First-principles data

When the (11-20) surface of InGaN2 in P3m1 (5.0 Å film) is calculated with LDA (remark: doubtful: it includes the strain energy of another functional's geometry), the surface energy γ is 1.67 J m⁻². We ran LDA on a Ge-on-Ga substitution (site 2 of 2) in AlGa<sub>2</sub>N<sub>3</sub> in R3 (1 in 16) (remark: doubtful: it includes the strain energy of another functional's geometry) and found that its energy of substitution is 2.94 eV. When the (110) surface of galena (PbS) in Fm-3m (12.5 Å film) is calculated with GGA-PBE, the E<sub>vac</sub> − E<sub>CBM</sub> is 3.31 eV. Experimentally, PbS (Fm-3m) has an electron affinity of 4.6 eV (300 K). When a Sb-on-Ge substitution in GeCSi<sub>6</sub> in R3 (1 in 4) is calculated with LDA (remark: doubtful: it includes the strain energy of another functional's geometry), the energy of substitution is 1.11 eV.